Calculated properties

N on O's site with added H near the interface of amorphous HfO2 on amorphous In3GaZn2O8, 0.5 Å into the amorphous In3GaZn2O8 from interface 1; DFT (r2SCAN) (remark: one site in one model; includes a wider rearrangement of the stack; the passivant doesn't stay bonded at the defect; not checked against measurements); energy released on binding a free H atom, with the defect in charge state +5 both before and after 2.85 eV; energy released on binding a free H atom, with the defect in charge state +3 both before and after 3.04 eV; energy released on binding a free H atom, with the defect in charge state +2 both before and after 3.53 eV; hydrogen binding energy (positive when bound, relative to the free atom) for EF at the top of the valence band of amorphous In3GaZn2O8 3.72 eV
reaction Sc(N(CH3)2)3(g) + 3 Al(CH3)3(g) + 3 H2(g) → Al3Sc(s) + 3 HCN(g) + 12 CH4(g); CCSD(T) with measured sublimation enthalpies and rev-vdW-DF2's formation energy of the solid; reaction enthalpy ΔH at T = 298 K -3.70 eV
a-In-Zn-O (cation ratio In:Zn = 5:1), O atom (bonded to 4 In; 2.77 Å from the defect) at interstitial H (charge -1; as H on metal; nearest metals In at 1.9 Å, In at 2.0 Å, In at 2.9 Å, In at 3.1 Å and In at 3.3 Å); DFT (r2SCAN) (remark: such values missed their lab check; a learned potential made the glass; usually not the lowest form at this charge; includes a lasting rearrangement of the glass); C_Q(¹⁷O) 2.76 MHz; EFG asymmetry parameter η 0.57
reaction HCOOH* → HCO* + OH* on Rh(211) precovered with 1.7 hfac per nm², 1.78 nm² cell, hfac: hexafluoroacetylacetonate; optB88-vdW//rev-vdW-DF2 (remark: the same calculation in rev-vdW-DF2 missed its lab check on clean surfaces' barriers; the layer has a lower arrangement that the search missed; the search may have missed a lower arrangement of the layer; any barrier to entering the layer is left out); apparent activation energy relative to the gas-phase reactant -0.43 eV
clean Ir(100) surface after uptake of 0.9 Br atoms/nm², removal of one surface atom as Ir(g), A = 1.18 nm² per surface cell; r²SCAN+rVV10 (remark: not checked against measurements; an upper bound); lowest-energy removal cost among the sites examined, any ligands taken off the surface 7.92 eV
amorphous InGaZnO_x (In/Ga/Zn molar ratio 1/2/1), Ga atom (bonded to 4 O at 1.81 to 1.91 Å), no defects, quench #5; LAK on r²SCAN geometries (remark: such values missed their lab check; a learned potential made the glass); C_Q (e²qQ/h) of ⁷¹Ga 12.1 MHz
surface reaction HCOOH_ads → COOH_ads + H_ads on single-crystal Pt(111); rev-vdW-DF2 (remark: this method missed its lab check); energy barrier for the surface reaction from the adsorbed initial state 0.68 eV; apparent activation energy relative to the gas-phase reactant 0.07 eV
surface-fluorinated monoclinic ZrO2(-111) (F coverage: 18.0 atoms/nm²), reaction Zr* + 4 F* + 2 NH3(g) → Zr vacancy + ZrF4(NH3)2(g) at a top Zr atom (originally bonded to 6 F; already out on the surface, 6.4 Å from its lattice site), 1.33 nm² cell of a rebuilt version of the surface; r²SCAN+rVV10 (remark: not checked against measurements; the last uptake includes an O atom's return to its site; the surface has many rebuilt forms, and lower ones may exist; the surface is metastable, as it has a lower form); overall reaction energy, normalized per atom removed 0.61 eV
titanium disilicide (Fddd, #70), C54 structure, axes b < a < c, in hydrostatic tension; DFT (r2SCAN) (remark: past the first instability in r2SCAN); elastic strain energy per atom at an average linear strain of 9% 342.2 meV atom⁻¹
anion-doped polar o-Hf0.5Zr0.5O2 with 3.12% of the anion sites occupied by N and 1.56% of the O sites vacant as charge compensation, ε_biax = -2%, (001) film, one Hf16Zr16O61N2 SQS, monodomain, axes: 1 long, 3 along P (P = 0 in fluorite); r²SCAN+rVV10 (remark: not checked against measurements; functionals disagree widely); piezoelectric modulus d33,f of a laterally clamped film along the surface normal -1.30 pm/V
gaseous Mo(CO)(NO), name: carbonyl(nitrosyl)molybdenum; binary-encounter-Bethe (BEB) theory on G0W0 levels//ωB97X-D3(BJ) (remark: not checked against measurements; a ground state's spin is unsure); ionization rate constant Kiz for Maxwellian electrons at Te = 2 eV 1.3e-15 m³/s; ionization rate constant Kiz for Maxwellian electrons at Te = 3 eV 6.5e-15 m³/s; ionization rate constant Kiz for Maxwellian electrons at Te = 5 eV 2.9e-14 m³/s; ionization rate constant Kiz for Maxwellian electrons at Te = 10 eV 1.1e-13 m³/s
zirconium monocarbide (Fm-3m, #225), Bi diffusion via vacancies, C sublattice, paired with V_C, rich limits at the elemental references or the onset of spontaneous vacancy formation, other compounds not considered; DFT (r2SCAN) (remark: this method missed its lab check; diffusion in real samples may be far faster); activation energy for diffusion including vacancy formation in the zirconium-rich limit 3.42 eV; activation energy for diffusion including vacancy formation in the carbon-rich limit 4.56 eV
Si-O bond-breaking step in wet etching of low-k OSG (modeled by the Si(CH3)2(OH)-OSiH3 cluster) by H3PO4 plus H3O⁺ in water, extra explicit H2O: 3, etchant: 1 mol/L, preassociated, pathway: direct, no adduct; ωB97M-V/C-PCM//B3LYP-D4 (remark: this method missed its lab check; the change with temperature is unreliable); log₁₀(k_TST/s⁻¹) per bond (80 °C, [preassociated etchant] = 1 M) -2.0; log₁₀(k_TST/s⁻¹) per bond (160 °C, [preassociated etchant] = 1 M) -1.2
fivefold-coordinated site on GaF3(01-12), ligand transfer F* + BCl3 → Cl* + BFCl2, which hands Cl to a top Ga atom (originally bonded to 5 F; already with 1 Cl in place of as many F), A = 2.01 nm² per surface cell; r²SCAN+rVV10 (remark: not checked against measurements); binding energy of the reactant on the surface before reaction (negative if bound) -1.21 eV
GeCl3NH2 + NH3 → GeCl2(NH2)2 + HCl TS (protolysis, gas phase), reaction path with spin multiplicity 1; ωB97X-D3(BJ); absolute value of the imaginary frequency 92 cm^-1; q_Hirshfeld (first reactant fragment) -0.29 e
hydroxylated (101) face of α-cristobalite SiO2 with 4.9 OH nm⁻² present as single silanols, band of the O-H stretch of weakly hydrogen-bonded OH bonded to Si (the lower in wavenumber of 2 such; one mode per cell) at the reacting site before the step O-HfBr3* + H → O-HfBr2* + HBr (earlier: HfBr4 binds at O-H and loses Br as HBr), A_cell = 1.6 nm²; r²SCAN+rVV10 (remark: such values missed their lab check in r2SCAN+rVV10); harmonic frequency ω 3627 cm^-1; harmonic freq. (deuterated, H → D) 2642 cm^-1
free-standing (100) slab of polar orthorhombic (Pca21) Hf0.5Zr0.5O2 with 6 cation layers, polar along c, Hf and Zr alternating plane by plane, 1×2 supercell, clean, 2 In replacing Hf and 1 missing O per 51 Å² cell, dopants placed in the surface cation layer of the face that had the lower vacuum level prior to doping; PBEsol on r²SCAN+rVV10 geometries (remark: not checked against measurements; the doped film is only metastable); solution energy per indium atom from bixbyite In2O3, releasing monoclinic HfO2 0.110 eV per In; doping-induced change in the vacuum-level step (face with the higher undoped vacuum level minus face with the lower) 0.14 eV
polar orthorhombic (Pca21) Hf0.5Zr0.5O2 with Y on 12.5% of the cation sites and compensating vacancies on 3.12% of the O sites, (001) film at 0% biaxial strain, one quasi-random Hf14Zr14Y4O62 cell, uniform polarization reversal with oxygen crossing the cation planes, through Pbcm; r²SCAN+rVV10 (remark: not checked against measurements); energy barrier to polarisation reversal, ΔEb 169.2 meV per formula unit; energy of the polarization-reversed state with respect to the starting state, for a fixed dopant arrangement 22.6 meV per formula unit; half the switched polarization along c 70.4 μC/cm2
W(CO)6 on bare C-type (bixbyite) Y2O3(111), coverage 0.52 × 10¹⁴ cm⁻², molecular state; r²SCAN+rVV10; surface preparation energy (distortion to the adsorption geometry) 1.33 eV; deformation energy of the adsorbate 2.01 eV; adsorbate-surface interaction energy E_int at the adsorbed geometry -5.47 eV; dispersion component of the adsorption energy from the nonlocal correlation functional -0.59 eV
intermediate of the gas-phase ligand exchange Rh(EtCp)(CO)2 + AlH3 → RhH(CO)2 + AlH2(EtCp), singlet, with both the reactant and the product bonds; ωB97M-V//ωB97X-D3(BJ) (remark: not checked against measurements); enthalpy change from the free reactants at 298 K -52.3 kJ/mol
ferroelectric Pca2_1 HfO2(001) film sandwiched between Ti-terminated TiN(111) electrodes under short-circuit conditions, 8 cation planes thick, rock-salt TiN strained to fit the film, abrupt single-domain model, polarization counted from cubic fluorite, with 1 O removed for each outermost cation at its top interface; PBEsol with a finer k-mesh on r²SCAN+rVV10 geometries (remark: not checked against measurements; an energy is sensitive to spin); net energy change on reversing the polarization from down to up -0.12 J m-2
o-hafnium dioxide (Pca21, #29), vacancy-Zr pair (V_O–Zr_Hf), charge +1, spin 1/2, on the O site with 3 Hf at a mean 2.10 Å, about C1 symmetry, nucleus: O with 3 Hf at 2.13 to 2.27 Å and 1 Zr at 2.16 Å, 2.16 Å from the atom with the most spin; hybrid DFT (HSE06) (remark: the electron may be partly the host's own); integrated p spin density inside the atomic PAW sphere 0.009 electrons
pristine (10-10) face of GaN, ordered monolayer of the sulfonic acid C10H5F17O3S (R-SO3H → RSO3* + H*, R = 1H,1H,2H,2H-perfluorodecyl, H* on a surface anion), 2.03 × 10¹⁴ molecules/cm², 1 per cell; optB88-vdW on rev-vdW-DF2 geometries (remark: not checked against measurements); reaction energy per molecule relative to the uncoated surface and gas-phase molecules (negative = favorable) -5.04 eV
N out-diffusion at Al-terminated Al3Ti(110), initial state: most stable site 2.15–5 Å deep, final state: most stable subsurface site down to 2.15 Å, moving atom: the most weakly adsorbed of 4 N per cell (5.7 nm⁻²), others remain adsorbed; r²SCAN+rVV10 on rescaled rev-vdW-DF2 geometries (remark: not checked against measurements; a lower route may have been missed); ZPE-uncorrected overall barrier 0.97 eV